Computed values

When barium hexafluorohafnate (space group Cmme) is calculated with DFT-r2SCAN, the magnitude of CQ(Hf) is 1672 MHz and the max. NQR freq. (Hf) is 349 MHz. We ran r²SCAN+rVV10 on Bi2PtSr (space group Cmmm) and found that its magnitude of CQ(Bi) is 550 MHz and its max. NQR freq. (Bi) is 91.2 MHz. When K2Mg(H2P2O7)2·2H2O (space group P-1) is calculated with DFT-r2SCAN, the magnitude of CQ(Mg) is 1.18 MHz and the max. NQR freq. (Mg) is 0.317 MHz. When AlCo2Nb2 (space group P4/mbm) is calculated with DFT-r2SCAN, the magnitude of CQ(Co) is 71.6 MHz, the max. NQR freq. (Co) is 15.3 MHz, the Vzz(Al) is 1.65 ×10²¹ V/m², the asymmetry parameter of the electric field gradient at Al is 0.00, the magnitude of CQ(Al) is 5.85 MHz and the max. NQR freq. (Al) is 1.76 MHz. We ran DFT-r2SCAN on AgPbSbS3 (space group P21/c) and found that its magnitude of CQ(Sb) is 337 MHz and its max. NQR freq. (Sb) is 99.3 MHz. When K5O2Cl (space group I4/mcm) is calculated with DFT-r2SCAN, the magnitude of CQ(Cl) is 1.62 MHz and the max. NQR freq. (Cl) is 0.809 MHz. When Al5GaTi4 (space group P4/m) is calculated with DFT-r2SCAN, the magnitude of CQ(Ga) is 27.4 MHz and the max. NQR freq. (Ga) is 13.7 MHz. When Au3HfSc2 (space group Cmmm) is calculated with DFT-r2SCAN, the magnitude of CQ(Hf) is 441 MHz and the max. NQR freq. (Hf) is 93.1 MHz.